{"formula": "CuCoAuSe3", "sg": "P-3m1", "xc": "r2SCAN+rVV10", "volume [Å³/atom]": 19.4}
{"formula": "(100)-oriented tetragonal LiBe4P3 surface", "sg": "I4mm, tetragonal", "xc": "r2SCAN meta-GGA", "specific surface energy [J/m^2]": 0.85}
{"formula": "monoclinic Mg3CrTi2N6", "sg": "P2/c, monoclinic", "xc": "DFT (PBEsol)", "maximum atomic magnetic moment μ_max [μB]": 1.39, "saturation magnetization [T]": 0.00, "absolute DOS spin polarization at EF [%]": 0.00, "magnetic energy difference ΔE = E_other − EFM (lowest-energy other order) [meV per magnetic atom]": -9}
{"formula": "monoclinic HgReCl6", "sg": "C2, monoclinic", "xc": "r2SCAN+rVV10", "volume [Å³/atom]": 26.0}
{"formula": "Ga2SnVO4", "sg": "P-1", "xc": "r2SCAN+U+rVV10", "crystal density [g/cm³]": 5.94, "decomposition energy ΔEd (compound minus competing phases) [meV/atom]": 63, "DOS at the Fermi level [per eV per atom]": 0.07}
{"formula": "MgZn3Se4", "sg": "Pmn21", "xc": "HSE06 hybrid DFT", "calculated lowest direct bandgap [eV]": 2.73}
{"formula": "triclinic NbCuSiSb", "sg": "P1, triclinic", "xc": "r2SCAN+rVV10", "volume [Å³/atom]": 18.4}
{"formula": "CsFeI4", "sg": "Pnma", "xc": "r2SCAN+U+rVV10", "formation enthalpy [eV atom⁻¹]": -0.79}
{"formula": "Cr4NiGa3", "sg": "P-4m2", "xc": "r2SCAN meta-GGA", "modulus of rigidity [GPa]": 59, "Young's modulus E [GPa]": 149}
{"formula": "La3MoO6", "sg": "R-3", "xc": "r2SCAN+U", "formation enthalpy [eV atom⁻¹]": -3.32}
{"formula": "β-MnO2", "sg": "P42/mnm", "case": "transition: Néel", "xc": "r2SCAN+U disordered spins", "Néel temperature in the mean-field approximation from disordered local moments [K]": 71}
{"formula": "Ba3N2", "sg": "R-3c", "xc": "r2SCAN meta-GGA", "volume [Å³/atom]": 26.5}
{"formula": "tetragonal Ba2CuSe3", "sg": "P4/nmm, tetragonal", "xc": "r2SCAN meta-GGA", "volume [Å³/atom]": 29.3}
{"formula": "(100)-oriented orthorhombic strontium dibromide surface", "sg": "Pnma, orthorhombic", "xc": "r2SCAN meta-GGA", "ionization potential (IP) [eV]": 7.13}
{"formula": "hexagonal Ta2FeAl3", "sg": "P6_3/mmc, hexagonal", "xc": "r2SCAN meta-GGA", "maximum atomic magnetic moment μ_max [μB]": 2.19, "saturation magnetization [T]": 0.00, "absolute DOS spin polarization at EF [%]": 0.00, "magnetic energy difference ΔE = E_other − EFM (lowest-energy other order) [meV per magnetic atom]": -46}
{"formula": "orthorhombic MnCoSi", "sg": "Pnma, orthorhombic", "xc": "r2SCAN meta-GGA", "modulus of rigidity [GPa]": 93, "Young's modulus E [GPa]": 236}
{"formula": "BaCo4N2", "sg": "I-4m2", "xc": "r2SCAN meta-GGA", "magnetic moment per atom [μB/atom]": 0.00}
{"formula": "orthorhombic Hf2Ag3B3", "sg": "Cmcm, orthorhombic", "xc": "r2SCAN meta-GGA", "formation enthalpy [eV atom⁻¹]": -0.59}
{"formula": "triclinic Cu3ZnO4", "sg": "P-1, triclinic", "xc": "r2SCAN meta-GGA", "formation enthalpy [eV atom⁻¹]": -0.91}
{"formula": "rhombohedral Nb2FeC", "sg": "R-3m, rhombohedral", "xc": "r2SCAN meta-GGA", "calculated Eg [eV]": 0.00}
{"formula": "monoclinic Ga2GeO5", "sg": "C2/m, monoclinic", "xc": "r2SCAN meta-GGA", "magnetic moment per atom [μB/atom]": 0.00}
{"formula": "rhombohedral AlTiN", "sg": "R3m, rhombohedral", "xc": "r2SCAN meta-GGA", "formation enthalpy [eV atom⁻¹]": -1.26}
{"formula": "rhombohedral LiMoO2", "sg": "R-3m, rhombohedral", "xc": "r2SCAN+U", "crystal density [g/cm³]": 5.51, "decomposition energy ΔEd (compound minus competing phases) [meV/atom]": -32}
{"formula": "tetragonal LiCuMgSiS4", "sg": "I-4, tetragonal", "xc": "r2SCAN meta-GGA", "formation enthalpy [eV atom⁻¹]": -1.09}